According to DFT (r2SCAN), trigonal LaO8Rb4Sb3 in No. 156 (ISPIN = 1) has a density of 4.75 g/cm³ and a cohesive energy of 4.32 eV/atom.
According to DFT (r2SCAN), RuIr2Si2 in P-6m2 has a density of 12.18 g/cm³, an energy above competing phases of 432 meV/atom, a cohesive energy of 6.16 eV/atom and a states at Fermi level of 0.54 per eV per atom.
At the DFT (r2SCAN) level, ilmenite-type O3SnTi in No. 148 shows a density of 4.43 g/cm³, an energy above competing phases of 11 meV/atom and a cohesive energy of 5.84 eV/atom.
According to DFT (r2SCAN), Sc2WO6 in P42/mnm has a density of 5.82 g/cm³, an energy above competing phases of 9 meV/atom and a cohesive energy of 6.87 eV/atom.
According to DFT (r2SCAN), rhombohedral Ba3O9W2 in No. 167 has a density of 7.35 g/cm³, an energy above competing phases of -2 meV/atom and a cohesive energy of 6.30 eV/atom.
According to r2SCAN+rVV10, trigonal CaRe2O8 (calcium perrhenate) in No. 164 has a density of 5.27 g/cm³, an energy above competing phases of -134 meV/atom and a cohesive energy of 5.83 eV/atom. In experiments on CaRe2O8 (phase not stated), the density is 4.94 g/cm³.
According to r2SCAN+rVV10, TaFeGe in Pnma has a density of 11.90 g/cm³, an energy above competing phases of -21 meV/atom, a cohesive energy of 6.07 eV/atom and a states at Fermi level of 0.45 per eV per atom.
According to DFT (r2SCAN), tetragonal Ba3In5Li2 in No. 127 has a density of 5.28 g/cm³, an energy above competing phases of 42 meV/atom, a cohesive energy of 2.62 eV/atom and a states at Fermi level of 0.49 per eV per atom.
According to r2SCAN+rVV10, LiMnI3 in R-3 has a density of 4.78 g/cm³ and a cohesive energy of 2.89 eV/atom.
At the r2SCAN+rVV10 level, rhombohedral KLuO2 in No. 166 shows a density of 6.81 g/cm³, an energy above competing phases of -173 meV/atom and a cohesive energy of 5.88 eV/atom.
According to DFT (r2SCAN), hexagonal BHf2In in No. 194 has a density of 10.56 g/cm³, a cohesive energy of 5.84 eV/atom and a states at Fermi level of 0.483 per eV per atom.
At the DFT (r2SCAN) level, orthorhombic As6Sn2Sr5 in No. 55 shows a density of 4.92 g/cm³, an energy above competing phases of -12 meV/atom and a cohesive energy of 3.59 eV/atom.